VGaLi₂O₄ (P-1) was studied in r2SCAN+U, where its net magnetic moment equals 0.00 μB per atom.
Within r²SCAN, Fr2RbLaF6 (Fm-3m) is found to have an electron density of states mass of 0.44 m_e, an effective density of conduction states at 300 K of 7.4e+18 per cm³, a distance to the next conduction band of 1.33 eV, a hole mass of 2.1 m_e, a hole density of states mass of 24 m_e and an effective density of valence states at 300 K of 2.9e+21 per cm³.
SnPtPr (Pnma) was studied in r²SCAN, where its states at the Fermi level equals 0.52 per eV per atom.
Within r²SCAN, YbP5O14 (C2/c) is found to have a formation energy of -2.47 eV per atom.
Al₂ZnY₂ (C2/m) was studied in r²SCAN, where its mean Bader charge (Y) equals 1.49 e, its mean Bader charge (Zn) equals -1.51 e and its mean Bader charge (Al) equals -0.74 e.
Within r2SCAN + SOC, VTl₂LiO₄ (Cmc2₁) is found to have a r2SCAN gap with the coupling of 3.36 eV.
Within r2SCAN + SOC, C₁₄H₁₀N₄ (P-1) is found to have a valence spin splitting of 0.00 meV, a valence spin splitting coefficient α of 0.00 eV Å, a conduction spin splitting of 0.00 meV and a conduction spin splitting coefficient α of 0.00 eV Å.
TaY₂La₃N₆ (C2/m) was studied in r²SCAN, where its volume equals 15.2 Å³ per atom.
GaInMgF₆ (P312) was studied in r²SCAN, where its electrons per atom (filled shells, In 5s) equals 1.9, its band centre from the valence band top (filled shells, In 5s) equals -0.84 eV, its electrons per atom (filled shells, In 5p) equals 0.3, its band centre from the valence band top (filled shells, In 5p) equals -4.39 eV, its electrons per atom (filled shells, Ga 4s) equals 0.4 and its band centre from the valence band top (filled shells, Ga 4s) equals -7.49 eV.
Ag6GeF12 (R-3) was studied in r²SCAN, where its states at the Fermi level equals 0.41 per eV per atom.
Within r²SCAN, Zn₃Au₄Sr₂Si (P-4m2) is found to have an electrons per atom (filled shells, Au 5d) of 9.8, a band centre from the Fermi level (filled shells, Au 5d) of -5.04 eV, an electrons per atom (filled shells, Zn 3d) of 10, a band centre from the Fermi level (filled shells, Zn 3d) of -7.63 eV, an electrons per atom (filled shells, Si 3p) of 3.5 and a band centre from the Fermi level (filled shells, Si 3p) of -3.16 eV.
Within r²SCAN, CuLuPbS₃ (Cmcm) is found to have a volume of 21.0 Å³ per atom.